Computed values

Q: What does r2SCAN+D3(BJ) give for MoVS3Te (P3m1)?
A: The mean atomic volume is 19.4 Å^3/atom.